Relaxed structures from a DFT study of these cases:
- an O vacancy with added H near the interface of monoclinic HfO2(001) on amorphous SiO2
- an O vacancy near the interface of monoclinic HfO2(001) on amorphous SiO2

They can include metastable forms and reference structures, such as a clean host or a free molecule. Learned potentials proposed many of the starting structures, and made any amorphous part.

A periodic cell (HHf50O177Si39, charge +3), relaxed in r2SCAN:
267
Lattice="11.4649 0 0 0.1224 11.5557 0 0 0 26.6217" pbc="T T T"
O 0.542 4.062 0.028
O 10.479 1.83 0.081
O 2.901 8.615 0.105
O 7.948 8.847 0.121
O 3.445 11.297 0.083
O 1.177 6.713 0.193
O 6.12 4.131 0.269
O 2.782 2.275 0.485
O 0.601 9.295 0.511
O 7.455 0.25 0.596
O 9.672 5.268 0.562
Hf 5.683 11.394 0.643
O 5.48 6.983 0.758
Hf 3.568 6.755 0.94
Hf 10.007 9.005 0.966
Hf 0.777 2.22 1.191
Hf 7.733 4.491 1.197
Hf 4.706 3.163 1.335
Hf 9.121 0.784 1.376
Hf 2.413 10.084 1.542
Hf 0.143 5.567 1.564
O 3.606 4.873 1.747
Hf 6.832 7.989 1.668
O 1.194 0.302 1.772
O 8.294 2.688 1.79
O 5.848 9.723 1.881
O 10.647 7.348 2.007
O 5.47 1.44 2.335
O 7.756 6.155 2.449
O 10.129 10.687 2.396
O 0.915 3.758 2.523
O 3.296 8.343 2.577
O 10.809 1.741 2.716
O 8.621 8.662 2.728
O 6.292 4.025 2.796
O 1.684 6.263 2.815
O 3.85 10.953 2.787
O 3.535 2.828 3.217
O 10.342 5.109 3.239
O 8.134 0.549 3.272
O 1.238 9.719 3.265
O 5.899 7.574 3.497
Hf 7.134 2.288 3.643
Hf 0.327 11.541 3.623
Hf 2.627 4.6 3.664
Hf 9.502 6.954 3.691
Hf 4.838 9.335 3.731
Hf 3.972 1.04 4.005
Hf 10.856 3.339 4.117
Hf 6.323 5.676 4.138
Hf 1.774 7.92 4.105
Hf 8.668 10.299 4.078
O 1.933 0.763 4.407
O 8.849 3.022 4.497
O 4.323 5.389 4.462
O 6.661 10.019 4.46
O 11.23 7.539 4.579
O 5.862 1.297 5.027
O 1.302 3.615 5.084
O 8.217 5.912 5.108
O 10.546 10.528 5.056
O 3.648 8.224 5.163
O 11.132 1.446 5.311
O 6.587 3.762 5.366
O 2.059 6.063 5.406
O 8.95 8.374 5.388
O 4.373 10.697 5.359
O 3.591 2.024 5.902
O 10.494 4.375 5.95
O 1.366 8.977 5.915
O 8.28 11.297 5.938
O 5.961 6.575 6.057
Hf 1.585 1.722 6.237
Hf 8.477 4.043 6.301
Hf 3.934 6.343 6.34
Hf 10.857 8.625 6.316
Hf 6.285 10.948 6.275
Hf 9.905 0.41 6.689
Hf 5.316 2.722 6.681
Hf 0.77 5.059 6.731
Hf 3.113 9.629 6.722
Hf 7.696 7.344 6.76
O 4.335 4.494 7.106
O 6.719 9.122 7.119
O 2.152 11.431 7.057
O 8.982 2.23 7.153
O 11.333 6.867 7.254
O 6.215 1.031 7.672
O 1.634 3.359 7.69
O 10.877 10.271 7.674
O 8.579 5.653 7.759
O 4.01 7.94 7.775
O 0.099 1.288 7.889
O 7.011 3.616 7.963
O 2.436 5.914 8.027
O 4.778 10.499 7.959
O 9.352 8.194 8.076
O 1.986 9.258 8.51
O 8.844 0.074 8.577
O 4.269 2.393 8.558
O 11.126 4.711 8.601
O 6.674 7.044 8.685
Hf 1.081 11.079 8.819
Hf 7.886 1.857 8.877
Hf 3.307 4.183 8.91
Hf 5.666 8.801 8.939
Hf 10.251 6.516 9.024
Hf 4.701 0.557 9.278
Hf 0.118 2.882 9.279
Hf 7.102 5.199 9.35
Hf 2.518 7.523 9.406
Hf 9.379 9.823 9.379
O 2.702 0.175 9.707
O 5.097 4.914 9.754
O 7.389 9.545 9.767
O 9.609 2.401 9.915
O 0.528 7.086 9.997
O 6.59 0.804 10.282
O 1.974 3.119 10.263
O 11.27 10.083 10.285
O 0.411 0.999 10.388
O 8.961 5.411 10.387
O 4.412 7.719 10.393
O 7.305 3.301 10.518
O 2.825 5.534 10.606
O 5.098 10.175 10.592
O 9.709 7.942 10.819
O 4.303 1.534 11.101
O 2.138 8.8 11.117
O 11.216 3.869 11.22
O 9.003 10.851 11.279
Hf 2.271 1.289 11.408
Hf 9.185 3.704 11.513
Hf 4.747 5.883 11.527
O 6.74 6.118 11.466
Hf 7.029 10.426 11.625
Hf 10.663 0.096 11.737
Hf 0.193 8.222 11.709
Hf 6.095 2.18 11.776
Hf 1.5 4.569 11.972
Hf 3.845 9.339 11.989
Hf 8.417 7.03 12.283
O 5.07 3.894 12.375
O 7.432 8.717 12.422
O 2.797 11.058 12.479
O 1.53 6.771 12.565
O 2.551 2.917 12.768
O 7.195 0.629 12.922
O 0.793 0.804 12.868
O 9.703 1.579 12.913
O 11.535 10.08 12.858
O 7.648 3.052 13.046
O 4.094 7.513 12.967
O 9.328 5.014 13.055
O 5.34 10.576 13.129
O 3.318 5.2 13.244
O 10.536 7.129 13.213
Si 3.962 3.341 13.472
Si 1.443 10.865 13.509
O 4.827 1.744 13.575
Si 8.254 1.665 13.556
Si 2.792 6.71 13.586
O 0.441 4.757 13.656
Si 10.582 5.606 13.914
O 2.146 9.264 13.894
Si 4.975 0.207 14.212
O 8.081 6.941 14.341
O 3.915 3.56 15.034
O 2.442 7.078 15.127
O 1.315 11.308 15.11
O 3.837 11.41 15.112
O 6.156 0.303 15.345
O 8.235 1.663 15.33
Si 1.837 8.573 15.351
O 10.308 5.374 15.536
O 9.047 9.225 15.463
Si 8.24 7.796 15.634
O 0.23 8.54 15.605
H 8.983 2.137 15.73
Si 2.605 11.066 16.075
Si 6.75 1.379 16.341
O 6.01 2.789 16.438
Si 10.356 8.904 16.384
Si 4.583 3.618 16.475
O 2.558 9.477 16.478
O 7.002 7.745 16.612
O 4.812 5.171 16.793
O 9.585 7.381 16.817
Si 10.451 5.9 17.046
O 2.607 0.393 17.38
O 3.517 2.94 17.449
O 0.415 6.494 17.46
O 4.678 7.719 17.638
O 10.546 9.942 17.556
O 7.164 0.811 17.764
O 6.378 9.936 17.799
Si 6.16 8.342 17.863
Si 4.324 6.162 17.978
O 9.984 4.894 18.239
Si 2.929 1.695 18.276
O 2.771 5.972 18.289
Si 1.314 6.333 18.819
Si 7.093 11.043 18.752
O 1.508 2.098 18.882
Si 10.214 10.537 19.053
O 10.863 0.389 19.179
O 8.603 10.664 19.198
O 4.078 1.342 19.321
O 5.172 5.704 19.259
O 6.69 7.843 19.309
O 1.293 7.725 19.602
Si 10.677 4.433 19.723
O 0.667 5.145 19.697
Si 0.331 1.55 19.845
O 10.814 2.837 19.933
O 6.09 11.25 19.989
O 10.801 9.456 20.084
Si 6.225 6.531 20.154
O 7.5 5.602 20.392
O 1.892 10.119 20.46
Si 4.846 0.722 20.593
Si 0.802 8.916 20.559
O 9.841 4.926 21.002
O 1.074 0.974 21.182
O 5.773 1.837 21.277
O 3.656 0.097 21.526
O 5.481 6.889 21.545
Si 8.363 5.038 21.638
Si 2.185 11.271 21.586
O 5.221 4.263 21.925
O 7.729 3.595 22.094
O 0.666 8.434 22.088
Si 6.205 3.025 22.273
Si 5.028 5.73 22.592
O 8.331 6.141 22.833
O 1.72 10.636 23.021
O 3.529 5.855 23.105
Si 0.79 9.331 23.434
O 5.978 2.403 23.759
O 5.988 5.782 23.893
O 10.799 9.778 23.942
Si 7.372 6.553 24.094
O 10.128 0.669 24.305
O 1.672 4.707 24.326
O 7.1 8.119 24.304
O 11.249 2.954 24.386
O 3.49 1.378 24.548
Si 3.195 5.154 24.54
O 8.293 10.366 24.478
O 1.387 8.409 24.609
Si 4.772 2.382 24.823
O 10.653 5.453 24.756
Si 9.818 10.733 24.787
O 4.106 3.844 24.853
Si 0.313 4.338 25.043
Si 11.083 1.586 25.184
Si 7.281 9.395 25.298
O 8.095 5.98 25.439
O 1.11 1.037 25.674
O 3.463 6.163 25.719
O 5.944 10.182 25.698
Si 9.675 6.179 25.811
Si 2.748 1.058 25.956
O 10.127 7.694 26.01
Si 1.401 8.199 26.201
O 5.209 1.799 26.299
O 9.985 10.746 26.408

A periodic cell (HHf50O177Si39, net moment 1 μB), relaxed in r2SCAN:
267
Lattice="11.4649 0 0 0.1224 11.5557 0 0 0 26.6217" pbc="T T T"
O 10.487 1.843 0.117
O 0.525 4.084 0.063
O 2.888 8.638 0.116
O 7.939 8.837 0.121
O 3.449 11.323 0.094
O 1.164 6.736 0.211
O 6.166 4.159 0.294
O 2.788 2.3 0.511
O 9.645 5.315 0.528
O 0.596 9.318 0.525
O 7.463 0.254 0.633
Hf 5.689 11.412 0.681
O 5.45 7.009 0.799
Hf 3.537 6.778 0.995
Hf 10.001 9.025 0.989
Hf 0.783 2.241 1.228
Hf 7.764 4.5 1.246
Hf 9.13 0.795 1.418
Hf 4.736 3.191 1.369
Hf 0.134 5.591 1.591
Hf 2.416 10.107 1.565
Hf 6.826 7.999 1.692
O 1.199 0.324 1.784
O 8.315 2.696 1.814
O 3.619 4.884 1.758
O 5.855 9.741 1.894
O 10.636 7.365 2.012
O 5.484 1.456 2.351
O 10.139 10.7 2.415
O 0.922 3.783 2.547
O 7.758 6.176 2.47
O 3.302 8.37 2.592
O 10.821 1.76 2.743
O 8.621 8.684 2.742
O 6.302 4.036 2.818
O 1.705 6.289 2.806
O 3.863 10.978 2.795
O 3.561 2.858 3.239
O 10.341 5.131 3.245
O 8.156 0.573 3.309
O 1.251 9.747 3.281
O 5.913 7.603 3.522
Hf 0.216 0.013 3.664
Hf 7.149 2.312 3.691
Hf 2.636 4.624 3.696
Hf 9.503 6.984 3.727
Hf 4.851 9.367 3.765
Hf 3.984 1.064 4.041
Hf 1.785 7.945 4.139
Hf 8.678 10.314 4.121
Hf 10.869 3.362 4.161
Hf 6.336 5.698 4.178
O 1.945 0.796 4.414
O 8.862 3.059 4.503
O 4.333 5.423 4.463
O 6.667 10.053 4.471
O 11.239 7.57 4.577
O 5.881 1.323 5.043
O 1.323 3.647 5.096
O 8.234 5.941 5.124
O 10.562 10.563 5.069
O 3.664 8.258 5.177
O 11.149 1.477 5.33
O 6.604 3.789 5.375
O 2.074 6.097 5.403
O 8.965 8.402 5.397
O 4.386 10.733 5.371
O 3.609 2.039 5.92
O 1.379 8.994 5.926
O 10.511 4.383 5.979
O 8.295 11.286 5.974
O 5.974 6.592 6.072
Hf 1.6 1.75 6.279
Hf 6.292 10.97 6.322
Hf 8.483 4.055 6.352
Hf 3.944 6.373 6.373
Hf 10.865 8.649 6.356
Hf 9.911 0.444 6.74
Hf 5.341 2.748 6.724
Hf 0.784 5.101 6.774
Hf 7.71 7.367 6.807
Hf 3.126 9.659 6.762
O 8.952 2.227 7.124
O 4.351 4.521 7.097
O 6.729 9.144 7.124
O 2.16 11.455 7.056
O 11.336 6.897 7.249
O 6.226 1.046 7.681
O 1.658 3.386 7.693
O 10.897 10.288 7.684
O 8.604 5.668 7.773
O 4.03 7.965 7.786
O 0.122 1.315 7.9
O 7.02 3.642 7.964
O 2.461 5.947 8.017
O 4.793 10.518 7.974
O 9.364 8.22 8.082
O 2.006 9.293 8.516
O 8.903 0.119 8.63
O 4.299 2.433 8.568
O 11.205 4.785 8.629
O 6.703 7.085 8.693
Hf 3.345 4.226 8.938
Hf 1.085 11.112 8.858
Hf 7.9 1.889 8.958
Hf 5.689 8.828 8.986
Hf 10.248 6.545 9.093
Hf 4.728 0.591 9.317
Hf 0.159 2.937 9.312
Hf 7.15 5.227 9.406
Hf 2.542 7.553 9.445
Hf 9.406 9.836 9.431
O 2.711 0.214 9.699
O 9.645 2.594 9.758
O 5.103 4.979 9.752
O 7.411 9.579 9.779
O 0.551 7.141 9.983
O 6.608 0.778 10.271
O 2.055 3.141 10.269
O 11.306 10.127 10.291
O 0.407 1.045 10.411
O 8.999 5.451 10.416
O 4.438 7.749 10.407
O 7.247 3.416 10.492
O 2.831 5.582 10.594
O 5.122 10.199 10.609
O 9.742 7.984 10.805
O 4.35 1.528 11.123
O 2.166 8.837 11.11
O 11.277 3.812 11.245
O 9.05 10.841 11.312
Hf 2.316 1.32 11.419
O 6.746 6.136 11.487
Hf 9.176 3.591 11.557
Hf 4.762 5.876 11.572
Hf 0.199 8.253 11.719
Hf 7.066 10.453 11.681
Hf 10.673 0.159 11.797
Hf 6.235 2.182 11.801
Hf 1.548 4.569 11.995
Hf 3.873 9.363 12.011
O 5.1 3.891 12.386
Hf 8.427 6.999 12.378
O 7.488 8.733 12.428
O 1.533 6.823 12.539
O 2.829 11.088 12.463
O 2.614 2.91 12.797
O 0.118 10.111 12.848
O 0.835 0.836 12.887
O 9.703 1.645 12.902
O 7.259 0.629 12.961
O 9.39 4.986 13.045
O 4.109 7.548 12.976
O 7.639 3.085 13.117
O 5.372 10.563 13.149
O 3.326 5.261 13.211
O 10.541 7.135 13.194
Si 4.06 3.234 13.483
Si 1.49 10.894 13.509
O 4.895 1.718 13.594
O 0.5 4.786 13.635
Si 2.787 6.75 13.571
Si 8.278 1.709 13.697
Si 10.62 5.604 13.919
O 2.195 9.299 13.876
Si 5.046 0.185 14.255
O 8.037 6.848 14.354
O 3.991 3.605 15.016
H 10.294 10.766 15.04
O 2.396 7.105 15.103
O 1.356 11.327 15.114
O 3.838 11.432 15.074
O 8.227 1.675 15.324
Si 1.807 8.608 15.331
O 6.142 0.251 15.428
O 10.465 5.423 15.526
O 0.218 8.655 15.571
Si 8.144 7.449 15.83
O 9.05 8.797 15.805
Si 10.414 9.626 15.945
Si 2.647 11.059 16.07
Si 6.902 1.393 16.271
O 6.683 7.802 16.402
O 6.016 2.747 16.474
Si 4.614 3.579 16.488
O 2.59 9.474 16.453
O 4.76 5.133 16.885
O 8.767 6.505 17.021
Si 10.173 5.72 17.088
O 2.659 0.337 17.408
O 3.484 2.89 17.404
O 10.598 10.182 17.451
O 4.476 7.715 17.628
O 7.204 0.774 17.731
O 11.402 6.627 17.664
Si 5.992 8.312 17.755
O 6.267 9.903 17.825
Si 4.081 6.165 17.939
O 2.485 5.989 18.011
O 10.063 4.48 18.169
Si 2.912 1.672 18.272
Si 7.088 11.016 18.679
Si 1.101 6.348 18.761
O 1.468 2.028 18.87
Si 10.202 10.533 18.973
O 8.582 10.574 19.149
O 6.54 7.723 19.178
O 10.812 0.372 19.346
O 4.028 1.378 19.378
O 4.765 5.764 19.35
Si 10.668 4.313 19.698
O 0.612 5.121 19.7
O 1.336 7.661 19.654
Si 0.354 1.497 19.92
O 10.808 9.391 19.95
O 6.121 11.285 19.956
Si 6.017 6.483 20.074
O 10.896 2.792 20.181
O 7.25 5.476 20.288
Si 0.774 8.885 20.518
O 1.89 10.072 20.463
Si 4.857 0.701 20.575
O 9.697 4.928 20.839
O 1.173 0.938 21.222
O 5.733 1.826 21.318
Si 8.239 5.04 21.493
O 5.434 6.892 21.54
O 3.838 11.549 21.52
Si 2.24 11.204 21.584
O 5.152 4.253 21.982
O 7.676 3.61 22.078
O 0.586 8.458 22.073
Si 6.166 3.026 22.284
Si 4.998 5.747 22.601
O 8.241 6.198 22.653
O 1.778 10.581 23.031
O 3.514 5.882 23.159
Si 0.786 9.323 23.424
O 5.99 2.413 23.787
O 5.984 5.829 23.882
Si 7.381 6.602 23.985
O 10.819 9.822 23.963
O 10.123 0.698 24.338
O 7.105 8.165 24.261
O 11.213 2.989 24.427
O 1.716 4.641 24.379
O 8.303 10.387 24.5
O 3.501 1.422 24.578
Si 3.215 5.167 24.591
O 1.362 8.393 24.612
O 10.729 5.519 24.761
Si 9.827 10.756 24.812
Si 4.795 2.407 24.859
O 4.159 3.881 24.914
Si 0.328 4.356 25.074
Si 11.08 1.614 25.216
O 8.16 6.023 25.287
Si 7.281 9.407 25.301
O 1.116 1.072 25.682
O 5.954 10.206 25.715
O 3.445 6.186 25.765
Si 9.693 6.228 25.775
Si 2.752 1.091 25.98
O 10.139 7.74 26.007
Si 1.388 8.219 26.211
O 5.23 1.823 26.331
O 9.984 10.766 26.432

A periodic cell (HHf50O177Si39, charge -1), relaxed in r2SCAN:
267
Lattice="11.4649 0 0 0.1224 11.5557 0 0 0 26.6217" pbc="T T T"
O 10.514 1.819 0.108
O 0.537 4.07 0.065
O 2.91 8.637 0.134
O 7.953 8.809 0.101
O 3.473 11.314 0.089
O 1.192 6.725 0.223
O 6.196 4.156 0.297
O 2.801 2.291 0.513
O 9.657 5.303 0.512
O 7.478 0.236 0.625
O 0.611 9.307 0.554
Hf 5.702 11.394 0.695
O 5.473 6.997 0.783
Hf 3.562 6.772 0.999
Hf 10.014 9.01 0.99
Hf 0.802 2.229 1.231
Hf 7.793 4.487 1.251
Hf 9.147 0.778 1.413
Hf 4.766 3.188 1.389
Hf 0.156 5.577 1.596
Hf 2.441 10.103 1.578
Hf 6.847 7.98 1.687
O 1.219 0.312 1.776
O 8.341 2.68 1.803
O 3.641 4.881 1.752
O 5.884 9.722 1.889
O 10.653 7.347 2.001
O 5.508 1.442 2.356
O 10.163 10.685 2.407
O 0.947 3.769 2.548
O 7.779 6.164 2.467
O 3.326 8.354 2.593
O 10.841 1.746 2.739
O 8.642 8.671 2.721
O 6.327 4.019 2.819
O 1.722 6.274 2.812
O 3.901 10.972 2.774
O 3.594 2.86 3.237
O 10.358 5.117 3.232
O 8.176 0.56 3.289
O 1.292 9.748 3.297
O 5.931 7.59 3.51
Hf 0.247 0.011 3.669
Hf 7.182 2.3 3.694
Hf 2.659 4.62 3.709
Hf 9.528 6.978 3.723
Hf 4.875 9.357 3.764
Hf 4.012 1.059 4.037
Hf 8.705 10.303 4.112
Hf 10.898 3.353 4.165
Hf 6.357 5.691 4.184
Hf 1.811 7.933 4.152
O 1.974 0.805 4.393
O 8.89 3.049 4.495
O 4.359 5.41 4.464
O 6.692 10.042 4.455
O 11.262 7.57 4.559
O 5.909 1.326 5.032
O 1.351 3.645 5.097
O 8.265 5.939 5.115
O 10.591 10.557 5.056
O 3.692 8.262 5.171
O 11.187 1.476 5.33
O 4.412 10.741 5.346
O 6.642 3.796 5.377
O 2.105 6.088 5.41
O 8.988 8.401 5.368
O 3.636 2.044 5.906
O 1.404 8.958 5.94
O 8.32 11.304 5.929
O 10.537 4.383 5.956
O 6.002 6.598 6.057
Hf 1.63 1.739 6.295
Hf 6.318 10.974 6.304
Hf 8.518 4.065 6.353
Hf 3.968 6.378 6.387
Hf 10.886 8.633 6.36
Hf 9.946 0.423 6.725
Hf 5.359 2.764 6.717
Hf 0.814 5.067 6.795
Hf 7.747 7.363 6.798
Hf 3.144 9.67 6.764
O 2.153 11.444 7.015
O 8.999 2.238 7.11
O 4.405 4.546 7.117
O 6.766 9.143 7.098
O 11.35 6.859 7.215
O 6.253 1.058 7.654
O 1.699 3.356 7.698
O 10.932 10.288 7.661
O 8.619 5.665 7.759
O 4.057 7.966 7.771
O 0.133 1.305 7.931
O 4.829 10.533 7.926
O 7.059 3.64 7.983
O 2.49 5.928 8.033
O 9.402 8.219 8.031
O 8.88 0.097 8.529
O 4.336 2.461 8.525
O 2.068 9.324 8.524
O 11.197 4.715 8.608
O 6.726 7.062 8.678
Hf 7.956 1.885 8.907
Hf 1.109 11.132 8.91
Hf 3.374 4.23 8.975
Hf 5.736 8.839 8.953
Hf 10.273 6.529 9.067
Hf 4.751 0.622 9.287
Hf 0.197 2.893 9.369
Hf 7.146 5.227 9.432
Hf 9.465 9.858 9.413
Hf 2.545 7.576 9.462
O 2.748 0.316 9.592
O 9.668 2.488 9.83
O 5.139 4.926 9.839
O 7.466 9.55 9.751
O 0.579 7.096 9.894
O 11.352 10.087 10.234
O 6.653 0.861 10.258
O 2.059 3.216 10.276
O 9.008 5.398 10.386
O 4.498 7.773 10.379
O 0.462 1 10.523
O 7.373 3.321 10.526
O 5.219 10.27 10.502
O 2.893 5.633 10.64
O 9.726 7.917 10.706
O 4.38 1.694 11.029
O 2.174 8.819 11.117
O 11.29 3.89 11.247
O 9.048 11.008 11.169
Hf 2.35 1.275 11.48
O 6.761 6.152 11.478
Hf 9.253 3.634 11.577
Hf 4.756 5.954 11.636
Hf 7.141 10.497 11.624
Hf 0.145 8.265 11.693
Hf 6.169 2.228 11.787
Hf 3.93 9.484 11.874
Hf 10.693 0.018 12.047
Hf 1.58 4.636 12.022
O 3.132 11.168 12.2
Hf 8.436 7.037 12.38
O 7.585 8.789 12.404
O 5.081 3.943 12.475
O 1.489 6.867 12.56
O 10.901 9.734 12.699
O 9.654 1.757 12.812
O 2.618 2.991 12.786
O 7.255 0.705 12.896
O 1.022 0.884 13.004
O 4.062 7.717 12.982
O 7.606 3.125 13.061
O 9.385 4.929 13.069
O 5.486 10.553 13.115
O 10.481 7.061 13.193
O 3.326 5.426 13.305
Si 4.044 3.208 13.518
O 4.835 1.692 13.554
Si 2.747 6.929 13.577
Si 8.258 1.771 13.668
O 0.515 4.782 13.666
Si 10.615 5.568 13.921
Si 4.992 0.139 14.207
O 1.53 10.015 14.207
O 7.908 6.792 14.312
Si 0.663 11.537 14.323
O 2.3 7.557 14.998
O 3.78 11.291 14.972
O 3.911 3.54 15.053
O 8.159 1.731 15.295
O 6.054 0.315 15.409
Si 1.555 8.954 15.422
O 10.381 5.329 15.508
O 1.304 0.529 15.722
O 8.88 8.807 15.668
Si 8.033 7.426 15.77
H 10.227 10.898 15.775
O 11.507 8.66 15.884
Si 6.837 1.438 16.249
Si 2.749 11.274 16.205
Si 10.184 9.524 16.266
O 6.58 7.746 16.39
O 5.965 2.804 16.508
Si 4.564 3.652 16.508
O 2.387 9.729 16.598
O 4.672 5.242 16.794
Si 10.085 5.679 17.047
O 8.715 6.522 16.965
O 3.323 0.423 17.484
O 3.463 3.069 17.53
O 11.341 6.536 17.609
O 7.175 0.787 17.696
O 4.436 7.787 17.703
Si 5.986 8.308 17.767
O 6.351 9.875 17.83
Si 4.04 6.223 17.932
O 10.115 9.579 17.88
O 9.94 4.45 18.136
O 2.445 6.091 18.064
Si 2.999 1.758 18.334
O 1.423 1.78 18.662
Si 1.001 6.327 18.741
Si 6.985 11.087 18.698
O 10.748 0.235 19.184
O 6.559 7.674 19.165
Si 9.979 10.434 19.224
O 4.779 5.72 19.288
O 8.395 10.747 19.446
Si 10.621 4.231 19.618
O 0.573 5.029 19.618
Si 0.295 1.367 19.747
O 3.888 1.75 19.671
O 1.028 7.639 19.663
O 5.841 11.378 19.802
O 10.864 2.684 19.992
Si 6.027 6.422 20.036
O 7.255 5.407 20.263
O 10.627 9.49 20.377
O 1.801 9.975 20.48
Si 4.734 0.785 20.637
Si 0.634 8.842 20.63
O 9.703 4.816 20.821
O 1.07 0.867 21.102
O 5.756 1.699 21.481
Si 8.247 4.984 21.471
O 5.434 6.821 21.501
Si 2.137 11.162 21.545
O 3.727 11.529 21.506
O 5.17 4.186 21.996
O 7.693 3.563 22.083
O 0.625 8.341 22.17
Si 6.195 2.978 22.342
Si 5.016 5.694 22.586
O 8.255 6.168 22.608
O 1.683 10.591 23.016
O 3.537 5.84 23.153
Si 0.766 9.295 23.462
O 6.058 2.447 23.875
O 6.014 5.811 23.855
Si 7.409 6.592 23.948
O 10.782 9.764 23.975
O 7.129 8.155 24.23
O 10.155 0.669 24.33
O 11.234 2.97 24.426
O 1.743 4.618 24.391
O 8.292 10.397 24.503
O 3.544 1.429 24.591
Si 3.236 5.162 24.603
O 1.389 8.417 24.655
O 10.761 5.506 24.754
Si 9.822 10.739 24.812
Si 4.829 2.418 24.905
O 4.183 3.887 24.954
Si 0.349 4.337 25.076
Si 11.108 1.589 25.21
O 8.197 6.018 25.243
Si 7.284 9.39 25.293
O 1.147 1.053 25.664
O 5.956 10.18 25.72
O 3.458 6.208 25.752
Si 9.719 6.218 25.762
Si 2.778 1.084 25.983
O 10.17 7.727 26.003
Si 1.409 8.214 26.244
O 5.25 1.819 26.368
O 9.992 10.749 26.428
